Simulation summary

crystal, symmetry, case, theory, remark, result
W4S5Se3, Cm, Cm order with 45% unlike pairs, PBE+D3(BJ), -, E_form -0.80 eV atom⁻¹
Lu3AlO6, Pm, -, LAK, doubtful, mh* (harmonic average over directions) 1.419 m_0
L12 Fe3Ni, -, on the lattice of Fe3Pt, DFT (LDA), -, average nearest-neighbor distance ⟨dNN⟩ 2.494 angstrom; mean distance between the nickel site and the 12 closest atoms 2.494 angstrom
CuAsF4, Cmmm, at 8 GPa, DFT-PBEsol, -, electronic DOS in a window of about ±0.2 eV centered on the Fermi energy 0.482 states/eV per atom; spin polarization around the Fermi energy -61.36 %; highest spin moment of any atom 0.171 Bohr magnetons
Mg2Zn5O7, R3m, at 8 GPa, rigid-ion Morse (force field), -, volume 11.2 Å³/atom
MgNbO3, Pm-3m, -, DFT (LDA), -, electronic DOS in a window of about ±0.2 eV centered on the Fermi energy 0.281 states/eV per atom
YF3, Fm-3m, -, MS2, -, calculated band gap 6.30 eV
Tl2CsScF6, I4/m, at 4 GPa, DFT-PBEsol, doubtful, mh* (harmonic average over directions) 1.944 m_0